Calculated properties

## HfRhPdSn [F-43m], neutral Hf vacancy, 32-atom cell
rev-vdW-DF2 results
density of states within about 0.4 eV of the Fermi level: 0.623 states/eV per atom

## Sb2Ti5Zn(101) surface [I4/mcm], t_film = 9.2 Å
r²SCAN results
mean distance to the nearest neighbour: 2.692 Å
distance between the film's outermost nuclei: 7.856 Å
shortest distance between two atoms: 2.543 Å

## LaTaN2O [P21/m]
HSE results
lattice constant a: 5.863 Å
lattice constant b: 3.916 Å
lattice constant c: 8.125 Å
density: 6.908 g/cm³
mean distance to the nearest neighbour: 2.024 Å
β of the conventional cell: 110.3 °

## AgCuSr(11-20) surface [P-6m2], t_film = 13.4 Å
WC results
density of states within about 0.2 eV of the Fermi level: 0.385 states/eV per atom

## Al6FeGa2, (10-10)-oriented film, ~12 Å thick, indexed on the ordered crystal's axes, outermost Al replaced by Tl
SOGGA results
computed band gap: 0.0 eV

## Ga2IrRuSr [I-4m2]
MS1 results
remark: doubtful: it includes the strain energy of another functional's geometry
formation energy: -0.4 eV per atom

## MoSi2Ta2 [P4/mbm]
GGA-PBEsol results
remark: without LO-TO splitting
highest zone-center phonon: 475 cm⁻¹

## AgCl6Li2Mn [P1], neutral Cl self-interstitial (Cl_i), 30-atom cell, chemical potentials of the pure elements
r²SCAN results
formation energy: 1.6 eV

## Mo2Ti(110) surface [I4/mmm], t_film = 8.8 Å
r²SCAN results
mean distance to the nearest neighbour: 2.616 Å
distance between the film's outermost nuclei: 6.504 Å
shortest distance between two atoms: 2.574 Å

## Mg3Rh2Y3Zn [P31m]
r²SCAN results
density of states within about 0.4 eV of the Fermi level: 0.627 states/eV per atom

## hexagonal Mn3Sn [P6_3/mmc], Li at the Sn position (Li_Sn), 1/6 substitution
r²SCAN results
remark: doubtful: the cell may not be fully relaxed
substitution energy: 1.6 eV

## Ti2IrCo2PtAl2 [P-4m2]
PBEsol+DMFT results
largest lasting moment of a d shell in the paramagnet: 0.969 μB
largest instantaneous moment of a d shell: 1.594 μB

## Mg2FeRh4Ge [P4/mmm]
PBEsol+DMFT results
largest lasting moment of a d shell in the paramagnet: 3.047 μB
largest instantaneous moment of a d shell: 3.161 μB

## Co4Ni8Pt(100) surface [C2/m], t_film = 11.7 Å
HSE results
magnetic moment: 1.2 μB per atom

## MnNi3(0001) surface [R-3m], t_film = 4.0 Å
MEAM (force field) results
surface energy: 1.5 J/m²

## PtSe6Ta2 [C2/m], freestanding sheet, 1-layer
optB88-vdW results
density of states within about 0.2 eV of the Fermi level: 0.163 states/eV per atom

## Ca8La2STe15Y6 [Cm]
HSE results
density of states within about 0.4 eV of the Fermi level: 0.364 states/eV per atom

## Ca2Ga6Zn(110) surface [C2/m], t_film = 5.0 Å
r²SCAN results
remark: doubtful
density of states within about 0.2 eV of the Fermi level: 0.360 states/eV per atom

## C2SZr3 [P6_3/mmc], neutral Zr monovacancy (V_Zr) (3-fold site), 48-atom cell, chemical potentials of the pure elements
SOGGA results
remark: doubtful: it includes the strain energy of another functional's geometry
formation energy: 5.6 eV

## AgCaS3Y [C2/m], Se at the S position (Se_S) (next to 4 Ag and 2 Y), 1/18 substitution
r2SCAN+D3(BJ)-ATM results
remark: doubtful: this method may have relaxed the cell to another structure than the given one
substitution energy: 0.4 eV

## BiIn2SbTe4 [P2/m], Se at the Te position (Se_Te) (next to 2 Bi, 3 In and 1 Sb), 1/16 substitution
r²SCAN results
remark: doubtful: the cells may differ in a second way, such as a distortion that only some of them made, so their differences needn't come from the stated change
substitution energy: -0.3 eV

## orthorhombic iron disulfide(100) surface, t_film = 4.4 Å
SevenNet-0 (machine-learned potential) results
surface energy: 1.7 J/m²

## GePtSiZr2 [C2/m]
r²SCAN results
formation energy: -1.1 eV per atom

## L12 Ni3Pt(111) surface, t_film = 4.2 Å
r²SCAN results
work function: 5.1 eV

## Al5Ni2Ti(100) surface [I4/mmm], t_film = 5.9 Å
LDA results
remark: doubtful: it includes the strain energy of another functional's geometry
surface energy: 2.0 J/m²

## AsLa2P(11-20) surface [R-3m], t_film = 4.3 Å
PET-OMat-S (machine-learned potential) results
surface energy: 0.9 J/m²

## Heusler Co2FeGa, Ge at the Ga position (Ge_Ga), 1/8 substitution
r²SCAN results
substitution energy: 0.0 eV

## V2Ru [P-3m1], (11-20) surface, 8.4 Å film
HSE results
computed band gap: 0.0 eV

## RuRh2Pt6 [C2/m]
optPBE-vdW results
remark: doubtful: it includes the strain energy of another functional's geometry
formation energy: 0.0 eV per atom

## CrCsTe2(11-20) surface [R-3m], t_film = 6.2 Å
HSE results
magnetic moment: 0.8 μB per atom

## CaP2SrZn [Cmc2_1]
SCAN+rVV10 results
remark: doubtful: it includes the strain energy of another functional's geometry
formation energy: -1.1 eV per atom

## Ag9In2Sr3 [C2/m], Al at the In position (Al_In), 1/4 substitution
r²SCAN results
density of states within about 0.4 eV of the Fermi level: 0.404 states/eV per atom